Calculated properties

With MACE-MPA-0 (machine-learned potential), we obtain for Sn4Ir3Fe (R3, #146) (biaxially strained by +1.6% in the (0001) plane) (remark: not the ground state) an energy relative to the unstrained cell of 0.769 meV/atom and a mean in-plane stress, positive in tension of 0.466 GPa.
With MACE-MPA-0 (machine-learned potential), we obtain for SnHf4O10 (C2/m, #12) (remark: without LO-TO splitting) a highest zone-center phonon of 658 cm⁻¹.
With DFT (PBEsol), we obtain for ZnCdSeTe (Pmm2, #25) (biaxially strained by -2.4% in the (100) plane) an energy relative to the unstrained cell of 9.291 meV/atom and a mean in-plane stress, positive in tension of -2.155 GPa.
Calculations on ordered In0.5Ga0.5N (P3m1, #156) (P3m1 atomic arrangement with 50% mixed pairs) with PET-OMat-S (machine-learned potential) yield a volume of 13.9 Å³ per atom.
With DFT (PBEsol), we obtain for HfZr2SiO8 (Amm2) a formation energy of -3.19 eV per atom.
With GW (G0W0@PBE), we obtain for WO3 (Pm-3m, #221) a computed band gap of 0.89 eV. Experiment gives WO3 (P21/c) a band gap of 2.7 eV.
Calculations on a sheet of WMoS4 with DFT (PBE) yield a computed smallest direct gap of 1.802 eV.
With PBE+U, we obtain for Gd3CaSi8 (R32, #155) a lattice constant a of 8.935 Å and a lattice constant c of 10.91 Å.